{"compound": "gaseous Ta(OEt)2", "system": "name: diethoxotantalum", "method": "G0W0@ωB97X-D3(BJ)//ωB97X-D3(BJ)", "remark": "not checked against measurements; a ground state's spin is unsure", "binding energy of occupied level 13, counted from the highest, with levels of like energy grouped [eV]": 16.8, "binding energy of occupied level 14, counted from the highest, with levels of like energy grouped [eV]": 20.3, "binding energy of occupied level 15, counted from the highest, with levels of like energy grouped [eV]": 20.7, "binding energy of occupied level 16, counted from the highest, with levels of like energy grouped [eV]": 24.0, "binding energy of occupied level 17, counted from the highest, with levels of like energy grouped [eV]": 30.1, "binding energy of occupied level 18, counted from the highest, with levels of like energy grouped [eV]": 30.7}
{"compound": "gaseous Mo(CO)4(OH2)", "system": "name: aquatetracarbonylmolybdenum", "method": "G0W0@ωB97X-D3(BJ)//ωB97X-D3(BJ)", "remark": "not checked against measurements", "binding energy of occupied level 13, counted from the highest, with levels of like energy grouped [eV]": 18.6, "binding energy of occupied level 14, counted from the highest, with levels of like energy grouped [eV]": 21.1, "binding energy of occupied level 15, counted from the highest, with levels of like energy grouped [eV]": 33.2, "binding energy of occupied level 16, counted from the highest, with levels of like energy grouped [eV]": 34.3}
{"compound": "gaseous Ir(O2CH)3", "system": "name: tris(formato)iridium", "method": "G0W0@ωB97X-D3(BJ)//ωB97X-D3(BJ)", "remark": "not checked against measurements", "binding energy of occupied level 13, counted from the highest, with levels of like energy grouped [eV]": 20.8, "binding energy of occupied level 14, counted from the highest, with levels of like energy grouped [eV]": 21.2, "binding energy of occupied level 15, counted from the highest, with levels of like energy grouped [eV]": 31.1, "binding energy of occupied level 16, counted from the highest, with levels of like energy grouped [eV]": 34.3}
{"compound": "gaseous Nb(NtBu)(OH)3", "system": "name: (tert-butylimido)trihydroxoniobium", "method": "G0W0@ωB97X-D3(BJ)//ωB97X-D3(BJ)", "remark": "not checked against measurements", "binding energy of occupied level 13, counted from the highest, with levels of like energy grouped [eV]": 17.8, "binding energy of occupied level 14, counted from the highest, with levels of like energy grouped [eV]": 22.5, "binding energy of occupied level 15, counted from the highest, with levels of like energy grouped [eV]": 22.6, "binding energy of occupied level 16, counted from the highest, with levels of like energy grouped [eV]": 26.7, "binding energy of occupied level 17, counted from the highest, with levels of like energy grouped [eV]": 30.0}
{"compound": "gaseous Ta(O)H(OiPr)2", "system": "name: hydridodiisopropoxooxotantalum", "method": "G0W0@ωB97X-D3(BJ)//ωB97X-D3(BJ)", "remark": "not checked against measurements", "binding energy of occupied level 13, counted from the highest, with levels of like energy grouped [eV]": 15.9, "binding energy of occupied level 14, counted from the highest, with levels of like energy grouped [eV]": 16.7, "binding energy of occupied level 15, counted from the highest, with levels of like energy grouped [eV]": 19.7, "binding energy of occupied level 16, counted from the highest, with levels of like energy grouped [eV]": 19.8, "binding energy of occupied level 17, counted from the highest, with levels of like energy grouped [eV]": 22.8, "binding energy of occupied level 18, counted from the highest, with levels of like energy grouped [eV]": 24.7}
{"compound": "gaseous In(EtCp)Me", "system": "name: (ethylcyclopentadienyl)(methyl)indium", "method": "G0W0@ωB97X-D3(BJ)//ωB97X-D3(BJ)", "remark": "not checked against measurements", "binding energy of occupied level 13, counted from the highest, with levels of like energy grouped [eV]": 15.3, "binding energy of occupied level 14, counted from the highest, with levels of like energy grouped [eV]": 16.4, "binding energy of occupied level 15, counted from the highest, with levels of like energy grouped [eV]": 17.3, "binding energy of occupied level 16, counted from the highest, with levels of like energy grouped [eV]": 17.6, "binding energy of occupied level 17, counted from the highest, with levels of like energy grouped [eV]": 20.1, "binding energy of occupied level 18, counted from the highest, with levels of like energy grouped [eV]": 21.4}
{"compound": "gaseous Nb(NtBu)H2", "system": "name: (tert-butylimido)dihydridoniobium", "method": "G0W0@ωB97X-D3(BJ)//ωB97X-D3(BJ)", "remark": "not checked against measurements", "binding energy of occupied level 13, counted from the highest, with levels of like energy grouped [eV]": 22.3, "binding energy of occupied level 14, counted from the highest, with levels of like energy grouped [eV]": 22.7, "binding energy of occupied level 15, counted from the highest, with levels of like energy grouped [eV]": 26.6}
{"compound": "gaseous MoOCl(OEt)", "system": "name: chloro(ethoxo)oxomolybdenum", "method": "G0W0@ωB97X-D3(BJ)//ωB97X-D3(BJ)", "remark": "not checked against measurements", "binding energy of occupied level 13, counted from the highest, with levels of like energy grouped [eV]": 15.5, "binding energy of occupied level 14, counted from the highest, with levels of like energy grouped [eV]": 16.7, "binding energy of occupied level 15, counted from the highest, with levels of like energy grouped [eV]": 16.8, "binding energy of occupied level 16, counted from the highest, with levels of like energy grouped [eV]": 21.1, "binding energy of occupied level 17, counted from the highest, with levels of like energy grouped [eV]": 24.1, "binding energy of occupied level 18, counted from the highest, with levels of like energy grouped [eV]": 24.6}
{"compound": "gaseous TiF4(C2H4)", "system": "name: (ethylene)tetrafluorotitanium", "method": "G0W0@ωB97X-D3(BJ)//ωB97X-D3(BJ)", "remark": "not checked against measurements", "binding energy of occupied level 13, counted from the highest, with levels of like energy grouped [eV]": 36.3}
{"compound": "gaseous Ir(Me-amd)", "system": "name: (N,N'-dimethylacetamidinato)iridium", "method": "G0W0@ωB97X-D3(BJ)//ωB97X-D3(BJ)", "remark": "not checked against measurements", "binding energy of occupied level 13, counted from the highest, with levels of like energy grouped [eV]": 16.5, "binding energy of occupied level 14, counted from the highest, with levels of like energy grouped [eV]": 17.6, "binding energy of occupied level 15, counted from the highest, with levels of like energy grouped [eV]": 21.2, "binding energy of occupied level 16, counted from the highest, with levels of like energy grouped [eV]": 23.2, "binding energy of occupied level 17, counted from the highest, with levels of like energy grouped [eV]": 24.0, "binding energy of occupied level 18, counted from the highest, with levels of like energy grouped [eV]": 26.7}
{"compound": "gaseous Si(iPr)F3", "system": "name: trifluoro(isopropyl)silane", "method": "G0W0@ωB97X-D3(BJ)//ωB97X-D3(BJ)", "binding energy of occupied level 13, counted from the highest, with levels of like energy grouped [eV]": 19.6}
{"compound": "gaseous HfCl(NMe2)3", "system": "name: chlorotris(dimethylamido)hafnium", "method": "G0W0@ωB97X-D3(BJ)//ωB97X-D3(BJ)", "remark": "not checked against measurements", "binding energy of occupied level 13, counted from the highest, with levels of like energy grouped [eV]": 23.3, "binding energy of occupied level 14, counted from the highest, with levels of like energy grouped [eV]": 27.1}